## hexagonal CoCu15 [#187]
DFT-HSE06 results
remark: doubtful
magnetic moment: 0.13 μB/atom

## CrVZrN3 [P3m1], +1.5% biaxial strain in the (0001) plane
DFT-PBEsol results
magnetic moment: 0.38 μB/atom